Within r2SCAN, CaMoO3 in Pnma is found to have a ΔR between polarizations at 633 nm of 5 points, an imaginary part of the interband dielectric function averaged over 800–2500 nm of 4.6, a ⟨σ$_{abs}$⟩/V over the 700–1350 nm band for a small sphere in H₂O of 15.4 μm² per μm³ and a ⟨σ$_{abs}$⟩/V over the 400–700 nm band for a small sphere in H₂O of 19.8 μm² per μm³.
Within r2SCAN+rVV10, Ge$_2$SbO$_6$ in P4$_2$/mnm is found to have a ΔR between polarizations at 633 nm of 12 points, an imaginary part of the interband dielectric function averaged over 800–2500 nm of 2.4, a ⟨σ$_{abs}$⟩/V over the 700–1350 nm band for a small sphere in H₂O of 16.8 μm² per μm³ and a ⟨σ$_{abs}$⟩/V over the 400–700 nm band for a small sphere in H₂O of 10.7 μm² per μm³.
Li2Ti3N4 in R-3m was studied in r2SCAN, where its ΔR between polarizations at 633 nm equals 42 points and its a* − b* equals 12.
AlZn$_3$Se$_4$ in P$\bar{4}$3m was studied in r2SCAN, where its ΔR between polarizations at 633 nm equals 0 points, its imaginary part of the interband dielectric function averaged over 800–2500 nm equals 1.8, its ⟨σ$_{abs}$⟩/V over the 700–1350 nm band for a small sphere in H₂O equals 26.7 μm² per μm³ and its ⟨σ$_{abs}$⟩/V over the 400–700 nm band for a small sphere in H₂O equals 3.0 μm² per μm³.
Within r2SCAN+rVV10, TiAlN$_2$ in R$\bar{3}$m is found to have a ΔR between polarizations at 633 nm of 49 points.
Hf$_{18}$MgLi$_5$N$_{24}$ in Cmmm was studied in r2SCAN, where its ΔR between polarizations at 633 nm equals 51 points, its imaginary part of the interband dielectric function averaged over 800–2500 nm equals 5.7, its ⟨σ$_{abs}$⟩/V over the 700–1350 nm band for a small sphere in H₂O equals 22.6 μm² per μm³ and its ⟨σ$_{abs}$⟩/V over the 400–700 nm band for a small sphere in H₂O equals 16.6 μm² per μm³.
Ti$_8$Sc$_6$ZnMgN$_{16}$ in P222 was studied in r2SCAN, where its ΔR between polarizations at 633 nm equals 1 points, its imaginary part of the interband dielectric function averaged over 800–2500 nm equals 5.3, its ⟨σ$_{abs}$⟩/V over the 700–1350 nm band for a small sphere in H₂O equals 23.2 μm² per μm³ and its ⟨σ$_{abs}$⟩/V over the 400–700 nm band for a small sphere in H₂O equals 10.4 μm² per μm³.
Within r2SCAN+rVV10, Ag$_3$Rb$_{11}$O$_5$ in R3m is found to have a ΔR between polarizations at 633 nm of 11 points.
BaLiO in P4/nmm was studied in r2SCAN, where its ΔR between polarizations at 633 nm equals 4 points and its a* − b* equals 27.
Within r2SCAN+D4, Hg$_9$Lu$_2$Ge$_4$F$_{24}$ in P$\bar{1}$ (wavelength: 633, thickness: 10) is found to have a ΔR between polarizations at 633 nm of 61 points.
YCaC$_4$ in I4$_1$/amd was studied in r2SCAN, where its ΔR between polarizations at 633 nm equals 8 points, its imaginary part of the interband dielectric function averaged over 800–2500 nm equals 15.4, its ⟨σ$_{abs}$⟩/V over the 700–1350 nm band for a small sphere in H₂O equals 34.1 μm² per μm³ and its ⟨σ$_{abs}$⟩/V over the 400–700 nm band for a small sphere in H₂O equals 25.4 μm² per μm³.
Within r2SCAN, LiWN2 in P63/mmc is found to have a ΔR between polarizations at 633 nm of 1 points.
Ba3AgBi4O12 in Im-3 was studied in r2SCAN, where its ΔR between polarizations at 633 nm equals 0 points, its imaginary part of the interband dielectric function averaged over 800–2500 nm equals 0.8, its ⟨σ$_{abs}$⟩/V over the 700–1350 nm band for a small sphere in H₂O equals 40.4 μm² per μm³ and its ⟨σ$_{abs}$⟩/V over the 400–700 nm band for a small sphere in H₂O equals 6.4 μm² per μm³.
NbO$_2$ (niobium dioxide) in I4$_1$/amd was studied in r2SCAN, where its ΔR between polarizations at 633 nm equals 44 points, its imaginary part of the interband dielectric function averaged over 800–2500 nm equals 1.6, its ⟨σ$_{abs}$⟩/V over the 700–1350 nm band for a small sphere in H₂O equals 3.4 μm² per μm³ and its ⟨σ$_{abs}$⟩/V over the 400–700 nm band for a small sphere in H₂O equals 43.1 μm² per μm³.
La$_3$NaO$_4$ in Pm$\bar{3}$m was studied in r2SCAN, where its ΔR between polarizations at 633 nm equals 0 points, its imaginary part of the interband dielectric function averaged over 800–2500 nm equals 1.0, its ⟨σ$_{abs}$⟩/V over the 700–1350 nm band for a small sphere in H₂O equals 25.8 μm² per μm³ and its ⟨σ$_{abs}$⟩/V over the 400–700 nm band for a small sphere in H₂O equals 32.9 μm² per μm³.
Within r2SCAN, K$_5$Te in Pmmn is found to have a ΔR between polarizations at 633 nm of 10 points, an imaginary part of the interband dielectric function averaged over 800–2500 nm of 7.6, a ⟨σ$_{abs}$⟩/V over the 700–1350 nm band for a small sphere in H₂O of 40.8 μm² per μm³ and a ⟨σ$_{abs}$⟩/V over the 400–700 nm band for a small sphere in H₂O of 17.8 μm² per μm³.
Within r2SCAN, Zr$_3$CrSc$_3$MgN$_8$ in P2/m is found to have a ΔR between polarizations at 633 nm of 5 points.
Within r2SCAN, Nb$_{14}$HfO$_{33}$ in P$\bar{4}$m2 is found to have a ΔR between polarizations at 633 nm of 15 points, an imaginary part of the interband dielectric function averaged over 800–2500 nm of 2.3, a ⟨σ$_{abs}$⟩/V over the 700–1350 nm band for a small sphere in H₂O of 26.6 μm² per μm³ and a ⟨σ$_{abs}$⟩/V over the 400–700 nm band for a small sphere in H₂O of 5.0 μm² per μm³.
Within r2SCAN, Cs14Rb4O7 in P-3 (wavelength: 633, thickness: 10) is found to have a ΔR between polarizations at 633 nm of 49 points.
Within r2SCAN, Ca3Sc4O8 in C2/m is found to have a ΔR between polarizations at 633 nm of 34 points, an imaginary part of the interband dielectric function averaged over 800–2500 nm of 8.8, a ⟨σ$_{abs}$⟩/V over the 700–1350 nm band for a small sphere in H₂O of 37.3 μm² per μm³ and a ⟨σ$_{abs}$⟩/V over the 400–700 nm band for a small sphere in H₂O of 10.6 μm² per μm³.
Within r2SCAN, TaS$_3$ (tantalum trisulfide) in P2$_1$/m is found to have a ΔR between polarizations at 633 nm of 47 points.
Within r2SCAN, GaCu$_3$S$_4$ in P$\bar{4}$3m is found to have a ΔR between polarizations at 633 nm of 0 points, an imaginary part of the interband dielectric function averaged over 800–2500 nm of 8.3, a ⟨σ$_{abs}$⟩/V over the 700–1350 nm band for a small sphere in H₂O of 38.6 μm² per μm³ and a ⟨σ$_{abs}$⟩/V over the 400–700 nm band for a small sphere in H₂O of 7.9 μm² per μm³.
ZnCu$_2$LiTe$_4$ in I$\bar{4}$2m was studied in r2SCAN+rVV10, where its ΔR between polarizations at 633 nm equals 8 points.
Pd$_7$Mg$_5$Li$_{17}$Ge$_7$Te$_4$ in R3m (wavelength: 633, thickness: 10) was studied in r2SCAN+rVV10, where its ΔR between polarizations at 633 nm equals 35 points and its a* − b* equals 51.
Within r2SCAN+rVV10, Sn$_2$SbO$_6$ in P4$_2$/mnm is found to have a ΔR between polarizations at 633 nm of 9 points, an imaginary part of the interband dielectric function averaged over 800–2500 nm of 1.5, a ⟨σ$_{abs}$⟩/V over the 700–1350 nm band for a small sphere in H₂O of 17.9 μm² per μm³ and a ⟨σ$_{abs}$⟩/V over the 400–700 nm band for a small sphere in H₂O of 10.9 μm² per μm³.
Rb$_4$Cs$_2$O in I4/mmm was studied in r2SCAN, where its ΔR between polarizations at 633 nm equals 6 points, its imaginary part of the interband dielectric function averaged over 800–2500 nm equals 4.1, its ⟨σ$_{abs}$⟩/V over the 700–1350 nm band for a small sphere in H₂O equals 55.5 μm² per μm³ and its ⟨σ$_{abs}$⟩/V over the 400–700 nm band for a small sphere in H₂O equals 16.1 μm² per μm³.
Within r2SCAN, orthorhombic VCaO$_3$ in Pnma is found to have a ΔR between polarizations at 633 nm of 2 points, an imaginary part of the interband dielectric function averaged over 800–2500 nm of 4.9, a ⟨σ$_{abs}$⟩/V over the 700–1350 nm band for a small sphere in H₂O of 18.9 μm² per μm³ and a ⟨σ$_{abs}$⟩/V over the 400–700 nm band for a small sphere in H₂O of 1.6 μm² per μm³.
Within r2SCAN, TaNbS4 in R3m is found to have a ΔR between polarizations at 633 nm of 9 points.
Bi$_4$Sr$_2$BaKO$_{12}$ in P1 was studied in r2SCAN, where its ΔR between polarizations at 633 nm equals 2 points and its a* − b* equals 5.0.
Within r2SCAN, Be$_{12}$SiB$_6$ in P1 is found to have a ΔR between polarizations at 633 nm of 6 points and an a* − b* of 36.
LaSr$_3$O$_4$ in P4/nmm was studied in r2SCAN, where its ΔR between polarizations at 633 nm equals 35 points, its imaginary part of the interband dielectric function averaged over 800–2500 nm equals 4.8, its ⟨σ$_{abs}$⟩/V over the 700–1350 nm band for a small sphere in H₂O equals 22.4 μm² per μm³ and its ⟨σ$_{abs}$⟩/V over the 400–700 nm band for a small sphere in H₂O equals 9.7 μm² per μm³.
Within r2SCAN, 3R-TaS2 in R3m (wavelength: 633, thickness: 10) is found to have a ΔR between polarizations at 633 nm of 7 points.